Calculated properties

cubic In₂SiF₆ (Fm3̄m, cubic) was studied in r2SCAN meta-GGA, where its enthalpy of formation equals -2.73 eV atom⁻¹.
monoclinic Sc₂TaNbO₈ (P2, monoclinic) was studied in DFT (PBEsol), where its enthalpy of formation equals -3.23 eV atom⁻¹.
Mg3Hg2ZnTe6 (P3m1) was studied in PET-OMAD-S (machine-learned potential), where its enthalpy of formation equals -0.51 eV atom⁻¹.
monoclinic KH₂PO₃S (Cm, monoclinic) was studied in r2SCAN meta-GGA (remark: doubtful: it includes the strain energy of another functional's geometry), where its enthalpy of formation equals -1.60 eV atom⁻¹.
Within DFT (PBE), rhombohedral CrVO₃ (R3̄, rhombohedral) is found to have an enthalpy of formation of -2.11 eV atom⁻¹.
cubic cesium strontium iodide (Pm3̄m, cubic) was studied in TPSS, where its enthalpy of formation equals -1.79 eV atom⁻¹.
Within PET-OMat-S (machine-learned potential), rhombohedral Li₂GeWS₆ (R3, rhombohedral) is found to have an enthalpy of formation of -0.58 eV atom⁻¹.
Within PET-OMat-S (machine-learned potential), monoclinic Ni₃Ga₄ (C2/m, monoclinic) is found to have an enthalpy of formation of -0.27 eV atom⁻¹.